Calculated properties

formula & space group & theory & remark & net moment [μB/atom] \\
\hline
Na$_2$LiTaNb$_2$O$_6$ & P$\bar{6}$m2 & r²SCAN & - & 0.0 \\
CsK$_4$Ba & P$\bar{3}$m1 & revTPSS & - & 0.0 \\
Li$_2$GaC$_3$ & P$\bar{3}$m1 & r²SCAN & - & 0.0 \\
NiSeS & I4/m & r2SCAN+rVV10 & - & 0.0 \\
CuTi$_2$O$_5$ & C2/c & r2SCAN+U & - & 0.0 \\
Zr$_3$V$_5$Si & C2/m & r²SCAN & the magnetic order is undecided & 0.1 \\
KCdGaAs$_2$ & Pnma & HSE06+D3 & - & 0.0 \\
ScAlCTe & Pna21 & r²SCAN & - & 0.0 \\